DFT results

formula; space group; system; functional; remark; surface energy [J/m2]; experimental value
BeZnO2(110) surface; I-42d; thickness t = 9.1 Å; LDA; doubtful: it includes the strain energy of another functional's geometry; 1.8; -
Cu(111) surface; Fm-3m; thickness t = 4.1 Å; PBEsol; -; 1.6; Cu (Fm-3m): mean surface energy 1.65 J/m²
ordered PtGe0.5Si0.5(010) surface; P21/m; thickness t = 3.6 Å; PBEsol; -; 1.2; -
Co6Pd(100) surface; C2/m; thickness t = 4.2 Å; vdW-DF-C09; doubtful: it includes the strain energy of another functional's geometry; 3.0; -